Compound & System & Functional & Remark & Energy of the transition state less that on the clean surface, both relative to the gas [eV] \\
\hline
dissociation of adsorbed Si$_2$H$_6$ into 2 SiH$_3$* on Ni/Si-terminated NiSi(111) precovered with 2.6 PF$_3$ nm⁻² & surface cell area 1.16 nm² & optB88-vdW//rev-vdW-DF2 & the same calculation in rev-vdW-DF2 missed its lab check on clean surfaces' barriers; the surface itself rearranges; the layer rearranges into a higher form than its reference, and a lower one may exist; it binds differently on the clean surface & 0.07 \\
SiH$_3$Cl(ads) → SiH$_2$Cl(ads) + H(ads) on acac-precovered (2.6 nm⁻²) Co/Si-terminated CoSi(100) & 1.56 nm² cell, acac: acetylacetonate & r2SCAN+rVV10//rev-vdW-DF2 & the same calculation in rev-vdW-DF2 missed its lab check on clean surfaces' barriers; the barrier may be too high, as the path starts above the reactants' lowest state; the slab's lower magnetic state isn't used; the clean surface's cell may differ in width & 1.08 \\